Calculated properties

DFT (r2SCAN) gives a cubic Li3Pd(331) slab (space group Fm-3m, cubic) a work function of 3.04 eV. r2SCAN+rVV10 predicts that monoclinic BaO2Sn (space group P21/c, monoclinic) has a shear modulus of 27 GPa and a Young's modulus of 70 GPa. DFT (r2SCAN) gives triclinic O2Ta11 (space group P1, triclinic) a density of 16.05 g/cm³, an energy above competing phases of 67 meV/atom, a cohesive energy of 7.78 eV/atom and a states at Fermi level of 0.60 per eV per atom. DFT (r2SCAN) gives orthorhombic B2CoSc (space group Pnma, orthorhombic) (face: (0 1 0), rich: B) a surface energy of the lowest termination of (010) at the B-rich limit of 2.65 J/m². r2SCAN+rVV10 gives tetragonal HfLiNO (space group I41md, tetragonal) a hole self-trapping energy of 0.22 eV and a depth of the self-trapped hole's level of 0.88 eV. DFT (r2SCAN) predicts that cubic GdRh3 (space group Pm-3m, cubic) has a density of 11.79 g/cm³, an energy above competing phases of 110 meV/atom, a cohesive energy of 5.54 eV/atom and a states at Fermi level of 0.82 per eV per atom. DFT (r2SCAN) gives rhombohedral AsO3Sc (space group R3m, rhombohedral) a depth of the self-trapped hole's level of 1.68 eV and a hole self-trapping energy of 0.657 eV. r2SCAN+rVV10 gives AgCuZnSiTe4 (space group I-4) an elongation of the equilibrium shape of 1, a flatness of the equilibrium shape of 1.12, a share of the equilibrium shape on its main form of face of 38 %, a mean surface energy of the equilibrium shape of 0.47 J/m², a formation energy of a 5 nm particle of -0.075 eV per atom and a sphericity of the equilibrium shape of 0.95.